{"compound": "Bi1 Ga1 Ge1 Se4", "system": "two-dimensional crystal", "method": "r²SCAN", "electron affinity [eV]": 4.81}
{"compound": "InS", "system": "sheet, -1.2% uniaxial strain along a shortest lattice vector", "method": "PBEsol", "electron affinity [eV]": 4.49}
{"compound": "Mo1 Te4 W1", "system": "two-dimensional crystal", "method": "PBEsol", "electron affinity [eV]": 3.55}
{"compound": "Ge1 Sb2 Se1 Te3", "system": "two-dimensional crystal", "method": "HSE06", "remark": "doubtful", "electron affinity [eV]": 4.88}
{"compound": "Hf1 O4 Zr1", "system": "two-dimensional crystal, ΔL/L0 = +2% along the in-plane direction orthogonal to a shortest lattice vector, other dimensions clamped", "method": "PBE", "electron affinity [eV]": 3.27}
{"compound": "Ge1 Se4 Sn1", "system": "two-dimensional crystal", "method": "revPBE", "electron affinity [eV]": 5.41}
{"compound": "Ga1 In1 S2", "system": "two-dimensional crystal", "method": "LDA", "remark": "doubtful", "electron affinity [eV]": 4.23}
{"compound": "BiSbSe2Te", "system": "sheet", "method": "revTPSS", "electron affinity [eV]": 4.66}
{"compound": "Cl2 Fe1 Ga1 O2", "system": "two-dimensional crystal", "method": "LDA", "remark": "doubtful", "electron affinity [eV]": 6.25}
{"compound": "Hf3 Se8 Zr1", "system": "two-dimensional crystal, in-plane strain: +0.75%, biaxial", "method": "RPBE+SOC", "electron affinity [eV]": 4.90}
{"compound": "Ge2Bi2S5", "system": "sheet", "method": "r²SCAN", "electron affinity [eV]": 5.00}
{"compound": "Bi2OSe2", "system": "sheet, on the lattice of Bi2OS2", "method": "PBE", "electron affinity [eV]": 3.99}
{"compound": "Br4 Cd1 Pb1", "system": "two-dimensional crystal, in-plane strain: +1%, biaxial", "method": "PBEsol", "electron affinity [eV]": 3.77}
{"compound": "Si3C5", "system": "sheet, -0.8% biaxial strain in its plane", "method": "r²SCAN", "remark": "doubtful", "electron affinity [eV]": 4.16}
{"compound": "Br3 Ir1", "system": "two-dimensional crystal", "method": "r²SCAN", "electron affinity [eV]": 3.92}
{"compound": "S3 Se1 Sn1 Ti1", "system": "two-dimensional crystal, in-plane strain: +3%, biaxial", "method": "PBE", "remark": "doubtful", "electron affinity [eV]": 5.96}